{"formula": "Hf₂TeSeS₂", "case": "2D sheet, +0.5% biaxial strain in its plane", "xc": "LDA", "hole conductivity effective mass (directional harmonic mean) [m_0]": 0.200}
{"formula": "β-quartz GeO₂", "sg": "P6₂22", "xc": "TPSS", "remark": "doubtful", "hole conductivity effective mass (directional harmonic mean) [m_0]": 3.669}
{"formula": "Pb₂LaNbO₆", "sg": "Pmm2", "xc": "vdW-DF-cx", "remark": "doubtful", "hole conductivity effective mass (directional harmonic mean) [m_0]": 1.289}
{"formula": "HfZrO₄", "sg": "P4̄m2", "case": "+2.25% shear strain between [110] and [001]", "xc": "PBE", "remark": "doubtful", "hole conductivity effective mass (directional harmonic mean) [m_0]": 1.326}
{"formula": "LaScS3", "sg": "Pnma", "case": "-0.75% biaxial strain in the (010) plane", "xc": "PBEsol", "hole conductivity effective mass (directional harmonic mean) [m_0]": 0.422, "strain energy per atom [meV/atom]": 1.220, "mean in-plane stress (negative in compression) [GPa]": -1.106}
{"formula": "YPaO₄", "sg": "I4₁/amd", "case": "+4.5% biaxial strain in the (001) plane", "xc": "r2SCAN+D3(BJ)", "hole conductivity effective mass (directional harmonic mean) [m_0]": 1.119, "strain energy per atom [meV/atom]": 68.00, "mean in-plane stress (negative in compression) [GPa]": 17.78}
{"formula": "LiAgTaNbO6", "sg": "R3", "xc": "PW91", "remark": "doubtful", "hole conductivity effective mass (directional harmonic mean) [m_0]": 1.917}
{"formula": "CdZnSSe", "sg": "P3m1", "case": "-0.75% biaxial strain in the (0001) plane", "xc": "PBEsol+D3", "hole conductivity effective mass (directional harmonic mean) [m_0]": 0.286}
{"formula": "La₂ScAlO₆", "sg": "P4/mmm", "case": "at 1.5 GPa", "xc": "PBE", "remark": "doubtful", "hole conductivity effective mass (directional harmonic mean) [m_0]": 0.770}
{"formula": "WMoS₃Te", "sg": "P3m1", "case": "+1% biaxial strain in the (0001) plane", "xc": "LDA", "hole conductivity effective mass (directional harmonic mean) [m_0]": 0.795, "strain energy per atom [meV/atom]": 2.780, "mean in-plane stress (negative in compression) [GPa]": 2.612}
{"formula": "CaTiO₂Se", "sg": "Pmm2", "xc": "LDA", "remark": "doubtful", "hole conductivity effective mass (directional harmonic mean) [m_0]": 1.735}
{"formula": "AuPSSe", "sg": "R3m", "case": "at 3 GPa", "xc": "revPBE", "remark": "doubtful: the gap is so narrow that the bands may be inverted", "hole conductivity effective mass (directional harmonic mean) [m_0]": 0.487}
{"formula": "cubic InP", "sg": "F4̄3m", "case": "-2% uniaxial strain along [111]", "xc": "PBE+D3(BJ)", "hole conductivity effective mass (directional harmonic mean) [m_0]": 0.118, "strain energy per atom [meV/atom]": 3.336, "uniaxial stress (+ tensile, − compressive) [GPa]": -2.058, "expt.": "unstrained InP (zincblende, F-43m): hole mass = 0.6 m_e"}
{"formula": "LiTaO₃", "sg": "P4/mbm", "xc": "BLYP", "hole conductivity effective mass (directional harmonic mean) [m_0]": 1.749}
{"formula": "rhombohedral Al4C3", "sg": "R-3m", "case": "-1.6% biaxial strain in the (0001) plane", "xc": "PBE", "hole conductivity effective mass (directional harmonic mean) [m_0]": 0.745, "strain energy per atom [meV/atom]": 8.192, "mean in-plane stress (negative in compression) [GPa]": -7.233}
{"formula": "Cu₃In₂AlO₆", "sg": "C2/m", "xc": "PBEsol", "remark": "doubtful", "hole conductivity effective mass (directional harmonic mean) [m_0]": 3.078}